Ca$_3$LaPt$_8$ (P3m1)
functional: DFT (r2SCAN)
mean interband ε″ (800–2500 nm): 40

Ba2SrOsO6 (I4/m)
functional: DFT (r2SCAN)
magnitude of the spin contribution to the osmium magnetic moment in the presence of SOC: 0.79 Bohr magnetons

CsI₈Rb₂Th (P2/m)
functional: r2SCAN+rVV10
shortest Th–I bond length: 3.05 angstrom
closest I–I contact distance: 3.29 angstrom
shortest Rb–I bond length: 3.56 angstrom
shortest Cs–I bond length: 4.05 angstrom

Nb4GeB2As (P-6m2)
functional: DFT (r2SCAN)
Re(ε) at 633 nm: 5.9
imaginary permittivity ε″ at 633 nm: 20

CaMn4S8 (R-3m)
functional: DFT (r2SCAN)
Drude plasma energy ħΩ_p: 1.74 eV
Fermi velocity v$_F$ (rms): 2.66 ×10⁵ m/s
electrical resistivity times electron MFP: 45.3 ×10⁻¹⁶ Ω m²
plasma frequency along the direction where it is lowest: 0.91 eV
maximum plasma frequency: 2.03 eV
product of bulk resistivity and mean free path (ρ$_{0λ}$) along the optimal axis: 34.0 ×10⁻¹⁶ Ω m²

LaIn$_2$ (P6/mmm)
functional: DFT (r2SCAN)
L* (CIELAB colour): 79
redness (a*): 2
yellowness (b*): 5
chroma in the CIE L*a*b* colour space: 5

RhCu$_5$ (R32)
functional: DFT (r2SCAN)
remark: metallic, and in good metals electrons carry most of the heat
Wiedemann–Franz estimate of κ$_e$ at T = 300 K: 110 W/(m K)
Pugh's ratio B/G: 3.22
longitudinal wave velocity: 5.08 km/s
transverse sound velocity: 2.38 km/s
mean sound speed: 2.68 km/s
T$_{Debye}$: 349 K
κ$_{ph}$,min: 1.0 W/(m K)

La$_3$ScTe$_6$ (Pnnm)
functional: hybrid DFT (HSE06)
computed direct band gap: 0.33 eV

La$_3$ZnAl$_3$Ge$_2$ (P$\bar{6}$2m)
functional: DFT (r2SCAN)
mean Bader charge on lanthanum atoms: 1.32 e
mean Bader charge on zinc atoms: -1.01 e
mean Bader charge on aluminum atoms: 0.11 e
mean Bader charge on germanium atoms: -1.63 e

γ-brass Rh$_2$Zn$_{11}$
functional: DFT (r2SCAN)
4d orbital population per Rh atom (occupied states): 8.9
DOS-weighted average of E − E$_F$ over occupied Rh 4d states: -2.46 eV
3d orbital population per Zn atom (occupied states): 10
DOS-weighted average of E − E$_F$ over occupied Zn 3d states: -7.50 eV

Gd$_3$Rh$_2$Cd$_3$ (P$\bar{6}$2m)
functional: DFT (r2SCAN)
V$_{zz}$(Gd): 12.0 ×10²¹ V/m²
Gd-site field-gradient asymmetry parameter: 0.08
modulus of the gadolinium nuclear quadrupole coupling e²Qq/h: 369 MHz
max. NQR freq. (Gd): 185 MHz
V$_{zz}$(Rh): 8.62 ×10²¹ V/m²
Rh-site field-gradient asymmetry parameter: 0.00

SrAg$_3$Co$_4$O$_{12}$ (Im$\bar{3}$)
functional: r2SCAN+U
Re(ε) at 633 nm: 7.3
imaginary permittivity ε″ at 633 nm: 8.0